Calculated properties

rev-vdW-DF2 predicts that MnHgSeTe (P3m1) (remark: not the ground state; doubtful: it includes the strain energy of another functional's geometry) has an energy of formation of -0.05 eV/atom.